S_Ir in Ir(100) (site depth 3.8 Å)
functional: rev-vdW-DF2
remark: the real surface reconstructs, unlike this one
height of S relative to the top atomic plane of the clean surface: -3.75 angstrom
S offset from the lattice site: 0.57 angstrom
r(S–nearest Ir): 2.40 angstrom
Bader charge of the sulfur atom: -0.15 e
largest atomic displacement in the host lattice: 0.05 angstrom

substitutional sulfur impurity on a host site 3.9 Å below the stepped (101̄5) face of ruthenium
functional: rev-vdW-DF2
height of S relative to the top atomic plane of the clean surface: -4.33 angstrom
S offset from the lattice site: 0.46 angstrom
r(S–nearest Ru): 2.33 angstrom
Bader charge of the sulfur atom: -0.42 e
largest atomic displacement in the host lattice: 0.10 angstrom

S_Mo in MoSi₂(112) (tetragonal, Si-terminated, site depth 5.0 Å), S moves off-site on relaxation
functional: rev-vdW-DF2
height of S relative to the top atomic plane of the clean surface: -5.07 angstrom
S offset from the lattice site: 0.88 angstrom
r(S–nearest Si): 2.25 angstrom
r(S–nearest Mo): 2.60 angstrom
Bader charge of the sulfur atom: -1.33 e
largest atomic displacement in the host lattice: 0.36 angstrom

single S-for-Pt substitution 4.0 Å under the terminating Si plane of PtSi(011), c > a > b cell setting
functional: rev-vdW-DF2
height of S relative to the top atomic plane of the clean surface: -4.08 angstrom
S offset from the lattice site: 0.67 angstrom
r(S–nearest Si): 2.24 angstrom
r(S–nearest Pt): 2.46 angstrom
Bader charge of the sulfur atom: -1.08 e
largest atomic displacement in the host lattice: 0.28 angstrom

one S atom filling a single Rh vacancy 2.3 Å beneath the Al/Rh-terminated (110) facet of RhAl, S moves off-site on relaxation
functional: rev-vdW-DF2
height of S relative to the top atomic plane of the clean surface: -1.44 angstrom
S offset from the lattice site: 0.97 angstrom
r(S–nearest Al): 2.40 angstrom
r(S–nearest Rh): 2.46 angstrom
Bader charge of the sulfur atom: -1.12 e
largest atomic displacement in the host lattice: 0.67 angstrom

single S-for-Ni substitution 0.7 Å under the terminating Si plane of NiSi₂(111), S moves off-site on relaxation
functional: rev-vdW-DF2
height of S relative to the top atomic plane of the clean surface: 1.19 angstrom
S offset from the lattice site: 1.91 angstrom
r(S–nearest Si): 2.38 angstrom
Bader charge of the sulfur atom: -0.97 e
largest atomic displacement in the host lattice: 0.17 angstrom

atomic sulfur adsorbed on the Al–Ni-terminated (110) surface of NiAl, most favorable site, 1.4 S atoms nm⁻²
functional: rev-vdW-DF2
height of S relative to the top atomic plane of the clean surface: 1.39 angstrom
r(S–nearest Ni): 2.25 angstrom
r(S–nearest Al): 2.45 angstrom
Bader charge of the sulfur atom: -1.05 e

substitutional S on one Si site 0.5 Å below the Si-terminated (112) surface of tetragonal WSi₂, S moves off-site on relaxation
functional: rev-vdW-DF2
remark: metastable, as a structure with a displaced host atom lies lower
height of S relative to the top atomic plane of the clean surface: 0.72 angstrom
S offset from the lattice site: 1.64 angstrom
r(S–nearest Si): 2.11 angstrom
r(S–nearest W): 2.50 angstrom
Bader charge of the sulfur atom: -0.99 e
largest atomic displacement in the host lattice: 0.41 angstrom

atomic S on the Si-terminated C54-TiSi2(111) surface, axes a < b < c, 1.5 S atoms/nm², most stable site
functional: rev-vdW-DF2
remark: the clean surface is partly reconstructed
height of S relative to the top atomic plane of the clean surface: 1.18 angstrom
r(S–nearest Si): 2.17 angstrom
r(S–nearest Ti): 2.50 angstrom
Bader charge of the sulfur atom: -1.16 e